With r²SCAN+rVV10, we obtain for Fd-3m Ti2C(111) grown on P63/mmc Hf(0001) an ideal work of separation (W_sep) of 5.22 J m-2, a shortest nearest-neighbour distance across the interface of 2.24 Å and a work function difference (Ti2C minus Hf) of 0.19 eV.
With r²SCAN+rVV10, we obtain for Mo(110) on CuAlO2(01−12) (remark: this method failed its lab check) a separation work of 2.11 J m-2, a work of adhesion (capped at twice the metal surface energy) of 2.11 J m-2 and a Young–Dupré contact angle of 112 °.
Calculations on Fm-3m Ac(110) grown on C2/c PaCl5(110) with r²SCAN+rVV10 (remark: this method failed a lab check: work of separation) yield an ideal work of separation (W_sep) of 1.42 J m-2.
With r²SCAN+rVV10, we obtain for P213 CoSi(100) grown on Amm2 BaTiO3(100) (remark: this method failed a lab check: work of separation) an ideal work of separation (W_sep) of 1.49 J m-2.
With r²SCAN+rVV10, we obtain for I4/mcm Zr2Ni(110) grown on P212121 GeF2(101) (remark: this method failed a lab check: work of separation) an ideal work of separation (W_sep) of 3.53 J m-2.
With r²SCAN+rVV10, we obtain for F-43m CdTe(110) grown on Pa-3 PtP2(110) an ideal work of separation (W_sep) of 0.82 J m-2, a shortest nearest-neighbour distance across the interface of 2.48 Å and a dipole potential step across the interface of -0.57 eV.
With r²SCAN+rVV10, we obtain for Ca(111) on C49-structured TiSi2(111) (remark: this method failed its lab check) a separation work of 2.24 J m-2, a work of adhesion (capped at twice the metal surface energy) of 1.12 J m-2 and a Young–Dupré contact angle of 0 °.
Calculations on P63/mmc BN(0001) grown on P-3c1 Mg4Nb2O9(0001) with r²SCAN+rVV10 yield an ideal work of separation (W_sep) of 0.51 J m-2, a shortest nearest-neighbour distance across the interface of 2.50 Å and a dipole potential step across the interface of -0.50 eV.
With r²SCAN+rVV10, we obtain for Pnma Ni2Si(100) grown on I4/mcm Ni2B(211) an ideal work of separation (W_sep) of 4.52 J m-2, a shortest nearest-neighbour distance across the interface of 2.01 Å and a work function difference (Ni2Si minus Ni2B) of -0.80 eV.
With r²SCAN+rVV10, we obtain for Ti(0001) on TaB(101) (CrB structure) (remark: this method failed its lab check) a separation work of 4.97 J m-2, a work of adhesion (capped at twice the metal surface energy) of 4.81 J m-2 and a Young–Dupré contact angle of 0 °.
Calculations on Au(001) on MoN(0001) with r²SCAN+rVV10 yield a separation work of 1.99 J m-2, a work of adhesion (capped at twice the metal surface energy) of 1.99 J m-2, a Young–Dupré contact angle of 65 ° and a separation between the metal and substrate slabs of 1.53 Å.
With r²SCAN+rVV10, we obtain for Pm-3m Ti3AlC(110) grown on I-42d CdSiAs2(101) (remark: this method failed a lab check: work of separation) an ideal work of separation (W_sep) of 3.00 J m-2.